First-principles data

TiWO2F6 in Amm2 by r2SCAN+rVV10 → total magnetic moment per atom 0.00 μB/atom
Ac$_4$Sb$_3$Br in Pm$\bar{3}$m by DFT (r2SCAN) → electron-phonon resistivity at 300 K 39.8 micro-ohm cm
Ca2Po5Te in P4/mmm by DFT (r2SCAN) → enthalpy of formation -0.77 eV per atom
LuTlSe$_2$ in R$\bar{3}$m by DFT (r2SCAN) → ε(0) 22.8
PaSiTe in Cmmm by PET-MAD, harmonic (on a structure that the potential relaxed and DFT didn't) → minimum optical mode frequency at Γ from a machine-learning force field (MLFF, imaginary modes negative) -51 cm^-1, highest zone-centre mode wavenumber from an ML force field neglecting LO/TO splitting 307 cm^-1, lowest vibrational wavenumber among modes that double the unit cell (machine-learned force field, negative when imaginary) -51 cm^-1, most negative phonon frequency (MLIP, 0 if no imaginary modes) -51 cm^-1, phonon ω$_{max}$ (MLIP) 309 cm^-1
SnZnMo$_2$Nb$_4$ in Pmmm by DFT (r2SCAN) → cell volume per atom 17.2 Å³ per atom
Cs2RbHgH4F in I4/mcm by r2SCAN+rVV10 → volumetric mass density 4.83 g cm⁻³, signed distance to the hull of all other phases (positive above) 20 meV/atom, cohesive energy (E$_{coh}$) 2.29 eV per atom
CdPtCa in Pnma by DFT (r2SCAN) → solar absorptivity of a planar surface 40 %, plasmonic FOM (−Re ε/Im ε) at 633 nm 0.28, reflectance R at λ = 633 nm 57 %, visible light transmittance of a film 10 nm thick 31 %, polarization contrast in reflectance at 633 nm 7 points, ratio of the second-largest to the largest principal plasma energy 0.99